Calculated properties

Sr6Cr5O15 [C2] by DFT (r2SCAN) → maximum local spin moment 2.530 μ_B